Computed values

[LDA+U] Cu3ZnO4 (No. 25): electronic DOS in a window of about ±0.2 eV centered on the Fermi energy = 0.426 states/eV per atom
[PBEsol] NdRh3C (Pm-3m), -0.75% biaxial strain in the (001) plane (remark: doubtful): electronic DOS in a window of about ±0.2 eV centered on the Fermi energy = 0.164 states/eV per atom
[r2SCAN] NbMoN2 (P-3m1): electronic DOS in a window of about ±0.2 eV centered on the Fermi energy = 0.380 states/eV per atom, Fermi-surface average of vF = 6.267 10⁵ m/s
[LDA] Hg2O (No. 224) (remark: doubtful): electronic DOS in a window of about ±0.2 eV centered on the Fermi energy = 0.241 states/eV per atom
[rSCAN] NbWS2Se2 (No. 187): electronic DOS in a window of about ±0.2 eV centered on the Fermi energy = 0.436 states/eV per atom
[PBE] NiSi (P4/mmm): electronic DOS in a window of about ±0.2 eV centered on the Fermi energy = 0.384 states/eV per atom
[PBEsol] TiWO4 (No. 119), (001) in-plane biaxial strain of -2.25%, no out-of-plane cell relaxation: electronic DOS in a window of about ±0.2 eV centered on the Fermi energy = 0.248 states/eV per atom, strain energy per atom = 28.98 meV per atom, direction-averaged in-plane stress σip (positive for tension) = -20.05 GPa
[PBE] PdFe2 (No. 164): electronic DOS in a window of about ±0.2 eV centered on the Fermi energy = 1.126 states/eV per atom, Fermi-surface average of vF = 2.585 10⁵ m/s, spin polarization near the Fermi level = -73.77 %, maximum local spin moment = 2.851 μ_B
[PBEsol] TaWCSi (No. 12), biaxially strained by +1.2% in the (001) plane: electronic DOS in a window of about ±0.2 eV centered on the Fermi energy = 0.414 states/eV per atom, strain energy per atom = 5.722 meV per atom, direction-averaged in-plane stress σip (positive for tension) = 5.874 GPa
[PBE] ZrNbN2 (P-6m2), -0.5% biaxial strain in the (0001) plane: electronic DOS in a window of about ±0.2 eV centered on the Fermi energy = 0.362 states/eV per atom, Fermi-surface average of vF = 4.361 10⁵ m/s
[PBEsol] Al2Pt (No. 225), constrained to the Al2Cu lattice: electronic DOS in a window of about ±0.2 eV centered on the Fermi energy = 0.372 states/eV per atom, Fermi-surface average of vF = 10.21 10⁵ m/s, Hill shear modulus = 41.95 GPa, E_VRH = 117.5 GPa, stiffness matrix element C11 = 247.9 GPa, stiffness matrix element C12 = 173.3 GPa
[PBEsol] VMoN2 (No. 164), biaxially strained by +3% in the (0001) plane: electronic DOS in a window of about ±0.2 eV centered on the Fermi energy = 0.497 states/eV per atom, Fermi-surface average of vF = 4.575 10⁵ m/s, strain energy per atom = 34.63 meV per atom, direction-averaged in-plane stress σip (positive for tension) = 19.27 GPa
[r2SCAN] MnFePd3Ni3 (No. 47), uniaxial strain ε = +1.6% along [010]: electronic DOS in a window of about ±0.2 eV centered on the Fermi energy = 0.482 states/eV per atom, spin polarization near the Fermi level = -43.68 %, maximum local spin moment = 4.002 μ_B, strain energy per atom = 1.583 meV per atom, axial stress under uniaxial loading (tensile positive) = 2.520 GPa
[PBEsol] Hf6CN3 (No. 6), biaxially strained by -1.5% in the (100) plane: electronic DOS in a window of about ±0.2 eV centered on the Fermi energy = 0.509 states/eV per atom, strain energy per atom = 10.39 meV per atom, direction-averaged in-plane stress σip (positive for tension) = -8.158 GPa
[r2SCAN] CSi2 (No. 156): electronic DOS in a window of about ±0.2 eV centered on the Fermi energy = 0.173 states/eV per atom
[PBE+rVV10L] NiAs-type CrSb (P63/mmc), -1% uniaxial strain along [11-20]: electronic DOS in a window of about ±0.2 eV centered on the Fermi energy = 0.563 states/eV per atom, Fermi-surface average of vF = 4.650 10⁵ m/s, spin polarization near the Fermi level = 32.05 %, maximum local spin moment = 2.851 μ_B [observed: unstrained CrSb (B8_1 (NiAs type), P63/mmc): ordered moment 2.7 μB (for Cr, given as 2S, below Neel point, neutron diffraction)]